Formula, Space group, Functional, Wavenumber ν̃ of the most intense IR line [cm^-1], Integrated intensity of the strongest infrared absorption band [km/mol], Infrared intensity sum [km/mol], Highest longitudinal-optic (LO) polar mode frequency [cm^-1], measured
KSH, P21/m, r²SCAN, 138, 84.8, 238, 2647, -
rhombohedral MgS, R3m, r²SCAN, 339, 458, 764, 435, "MgS (NaCl type, Fm-3m): zone-centre LO phonon = 430 cm⁻¹"
tetragonal CuLaOTe, P4/nmm, r²SCAN, 280, 1520, 2877, 511, -
orthorhombic O8RhSr4Ta, Cmmm, r²SCAN, 661, 2593, 12994, 783, -
trigonal AlInO6Te, P-31c, r²SCAN, 556, 2644, 6378, 786, -
monoclinic Ag2Al2S3Se, C2, r²SCAN, 438, 736, 2773, 486, -
zinc blende BeSe, -, r²SCAN, 496, 957, 957, 574, -
tetragonal BaO2, -, r²SCAN, 169, 630, 917, 355, -
orthorhombic BaCuS3Sm, Cmcm, r²SCAN, 181, 768, 2143, 317, -
monoclinic CoCuF6Zn, C2/c, r2SCAN+U and HSE06, 420, 460, 2003, 542, -
monoclinic C2O4Rb2, P2_1/c, r²SCAN, 1580, 1152, 3200, 1640, -
monoclinic B6CaO10, P2_1/c, r²SCAN, 1357, 1979, 15721, 1520, -
tetragonal CaF6Mn2, P4_2/mnm, r2SCAN+U and HSE06, 295, 763, 2345, 501, -
orthorhombic BaHgSe2, Pmc2_1, r2SCAN+rVV10 and r2SCAN, 120, 167, 668, 245, -
Cs3BAs2, C2/c, r2SCAN+rVV10 and r2SCAN, 998, 1378, 1788, 1025, -
monoclinic InO6Sr2Ta, C2/m, r²SCAN, 581, 1352, 9979, 742, -
Mg4ZnO5, C2/m, r²SCAN, 392, 1188, 6066, 693, -
hexagonal MoSe2Te2W, P-6m2, r2SCAN+rVV10 and r2SCAN, 242, 295, 335, 297, -
orthorhombic BBaBiO4, Pnma, r²SCAN, 1300, 1681, 4970, 1372, -
monoclinic O8SnSrV2, C2/c, r²SCAN, 732, 3107, 9807, 1000, -
hexagonal CaO3Ru, P6_322, PBEsol+U, 454, 1344, 3463, 674, -
AgHg2GaS4, I-42m, r²SCAN, 228, 1129, 2799, 347, -
orthorhombic FeSSe, Pmn2_1, r²SCAN, 405, 263, 1289, 434, -
orthorhombic NbRb3S4, Pnma, r2SCAN+rVV10 and r2SCAN, 439, 454, 1583, 467, -
monoclinic CsLuO8W2, P2/c, r²SCAN, 637, 1607, 9362, 978, -
Ga3AlP4, I-42m, r²SCAN, 429, 980, 2906, 463, -
Mn2SnS4, Cmmm, r2SCAN and PBEsol+U, 178, 1139, 3036, 329, -
orthorhombic Ca7GeN6, Pbcn, r²SCAN, 361, 1204, 14213, 715, -
tetragonal FPrS, P4/nmm, r²SCAN, 204, 840, 1353, 405, -
tetragonal CdCe2O2Se2, P4_2/nmc, r2SCAN+U and HSE06, 242, 1777, 5622, 538, -
triclinic CuF12V2, P-1, r2SCAN+rVV10 and HSE06, 717, 1133, 6353, 830, -
monoclinic Br3Hg2Te, P2_1/c, r2SCAN+rVV10 and r2SCAN, 173, 73.2, 503, 190, -